According to PET-MAD-S 1.6 (machine-learned potential), Ga6PAs2Sb3 [#6] has a G_H of 36.69 GPa, a VRH-averaged elastic modulus E of 90.73 GPa, a polycrystalline Poisson's ratio ν (Hill average) of 0.236, an empirically predicted hardness H_V of 5.540 GPa, a polycrystalline longitudinal sound velocity of 4.483 km/s and a transverse wave speed c_T in a polycrystalline solid of 2.633 km/s. According to DFT-PBEsol, Cs3Bi [#225] has a G_H of 5.01 GPa, a VRH-averaged elastic modulus E of 12.94 GPa, an elastic constant C11 of 12.51 GPa, an elastic constant C12 of 9.26 GPa and an elastic constant C44 of 10.15 GPa. At the PET-OMat-S (machine-learned potential) level, Na2TaNbP4 [#12] shows a G_H of 23.31 GPa and a VRH-averaged elastic modulus E of 61.55 GPa. According to PET-MAD-S 1.6 (machine-learned potential), Mo2WS9 [#164] has a G_H of 31.83 GPa, a VRH-averaged elastic modulus E of 86.72 GPa, an elastic constant C11 of 147.1 GPa, an elastic constant C12 of 72.61 GPa, an elastic constant C13 of 95.29 GPa and an elastic constant C33 of 123.8 GPa. At the MACE-MPA-0 (machine-learned potential) level, In5As3Sb2 [I-4m2] shows a G_H of 18.51 GPa, a VRH-averaged elastic modulus E of 49.02 GPa, an elastic constant C11 of 78.15 GPa, an elastic constant C12 of 22.86 GPa, an elastic constant C13 of 39.29 GPa and an elastic constant C33 of 58.57 GPa. At the DFT-PBE level, open-framework Si (Si24) shows a G_H of 47.71 GPa, a VRH-averaged elastic modulus E of 118.8 GPa, an energy relative to the diamond cubic phase of 90.31 meV/atom, a polycrystalline Poisson's ratio ν (Hill average) of 0.245 and an empirically predicted hardness H_V of 7.205 GPa. Experimentally, Si (Fd-3m) has a shear modulus of 66.7 GPa (298 K, Voigt-Reuss-Hill average) and a microindentation hardness of 1150 kgf/mm². Experimentally, Si (phase not stated) has a Young's modulus of 164 GPa (polycrystal, indentation modulus, as-grown fluidized-bed granules, nanoindentation) and a Poisson's ratio of 0.22 (isotropic average). At the SevenNet-l3i5 (machine-learned potential) level, AgGeF6 [#2] shows a G_H of 12.05 GPa, a VRH-averaged elastic modulus E of 30.59 GPa, a polycrystalline Poisson's ratio ν (Hill average) of 0.270, a polycrystalline longitudinal sound velocity of 2.986 km/s, a transverse wave speed c_T in a polycrystalline solid of 1.677 km/s and a Debye temperature from elastic constants of 229.1 K. At the MACE-MPA-0 (machine-learned potential) level, RbBiSe2 [#166] shows a G_H of 17.39 GPa, a VRH-averaged elastic modulus E of 43.78 GPa, an elastic constant C11 of 55.42 GPa, an elastic constant C12 of 16.64 GPa, an elastic constant C13 of 18.66 GPa and an elastic constant C33 of 52.96 GPa.